DFT results

Formula  Space group  Case  Functional  Result
chalcopyrite CdGeP2  I-42d  -1.5% uniaxial strain along [001]  DFT (PBEsol)  strain-induced change in total energy 0.893 meV atom⁻¹; uniaxial stress (tension positive) -0.846 GPa
TaAgO3  C2/m, No. 12  (010)-plane biaxial strain: +1.6%, cell clamped out of plane  DFT (PBEsol)  strain-induced change in total energy 4.857 meV atom⁻¹; half-trace of the in-plane stress tensor (compression negative) 3.282 GPa
Mg4CsPAs2  P4/mmm, No. 123  +1% isotropic strain within the (100) plane  DFT (PBEsol)  lowest zone-center optical phonon frequency (negative if imaginary) 37.95 cm⁻¹
NiInSn  Ima2  -  r2SCAN+rVV10  formation enthalpy -0.1 eV atom⁻¹